Q: What does r2SCAN give for BaRu(AsO$_{4}$)$_{2}$ (P$\bar{3}$, #147)?
A: The maximum phonon wavenumber is 898 cm^-1, the average phonon frequency is 378 cm^-1, the Debye characteristic temperature from the first moment of the phonon spectrum is 726 K, the largest phonon DOS gap is 155 cm^-1, the ZPE is 70.4 meV atom⁻¹ and the c$_{V}$(298 K) is 0.429 kJ/(kg K).